crystal	symmetry	system	functional	calculated minimum direct energy gap [eV]
Al5N6Sc	P31m, No. 157	(10-10) slab, film 9.6 angstroms in thickness	HISS	4.999
GaLiO6Pb2	P-31m, No. 162	(10-10) slab, film 18.7 angstroms in thickness	HSEsol	1.074